Computed values

HSE06+D3 run on Ba₂TiO₄ (space group P2₁/c) finished: calculated band gap E_g = 5.86 eV
HSE06+D3 run on GaBr3 (space group P21/c) finished: lattice constant a = 8.801 Å, b lattice parameter = 5.506 Å, cell parameter along the c axis = 10.895 Å, unit-cell angle β = 107.74 degrees